Simulation summary

With r2SCAN, we obtain for a (001)-oriented surface of barium molybdenum oxide (Ba3MoO6) (P2_1/c) a γ_surf of 0.62 J/m2.
Calculations on the (100) surface of Bi2AlS4Br (Pm) with r²SCAN+D4 yield a γ_surf of 0.29 J/m2.
Calculations on the (110) surface of TiBe8Sn7As12P4 (P1) with r2SCAN (remark: perhaps lowered by a distortion) yield a γ_surf of 0.93 J/m2.
With r²SCAN+rVV10, we obtain for a (210)-oriented surface of mercury cadmium telluride (HgCd3Te4) (P-43m) a γ_surf of 0.37 J/m2.
Calculations on a (112)-oriented surface of nickel rhodium arsenide (NiRhAs) (P4/nmm) (spin-paired calculation) with r2SCAN yield a γ_surf of 1.58 J/m2.
With r2SCAN, we obtain for a (103)-oriented surface of erbium tungsten carbide (ErWC2) (Pnma) a γ_surf of 2.10 J/m2.
With r2SCAN, we obtain for a (130)-oriented surface of rubidium platinum silicide (RbPt4Si4) (I4/m) a γ_surf of 0.98 J/m2.
Calculations on the (001) surface of RhHf7O16 (P1) with r2SCAN (remark: may be polar) yield a γ_surf of 1.39 J/m2.
Calculations on the (20-1) surface of MgHf5N5 (C2/m) with r2SCAN yield a γ_surf of 1.63 J/m2.
Calculations on the RuSi15C16(041) surface (Cm) with r2SCAN yield a γ_surf of 2.48 J/m2.
Calculations on a (11-1)-oriented surface of calcium aluminum oxide (Ca6Al2O) (C2/m) with r2SCAN yield a γ_surf of 0.72 J/m2.
Calculations on the (001) surface of Ta5Ga3 (I4/mcm) with r2SCAN yield a γ_surf of 2.38 J/m2.
Calculations on the Mg7Hg4Zn4SnS16(100) surface (I-4) with r2SCAN yield a γ_surf of 0.42 J/m2.
With PBEsol, we obtain for a (102)-oriented surface of bismuth scandium oxide (BiSc2O2) (I4/mmm) a γ_surf of 0.85 J/m2.
With r2SCAN, we obtain for a (100)-oriented surface of bismuth indium tantalum oxide (Bi3InTa12O36) (Cm) a γ_surf of 0.88 J/m2.
With r2SCAN, we obtain for a (001)-oriented surface of strontium gallium oxide (Sr5Ga6O14) (P2_1/c) a γ_surf of 1.08 J/m2.